Computed values

When NdRh₂P₂(201) [No. 129] is calculated with r²SCAN, the surface formation energy is 1.20 J/m².
When Hg₂SeS(102) [No. 115] is calculated with r²SCAN+rVV10, the surface formation energy is 0.31 J/m².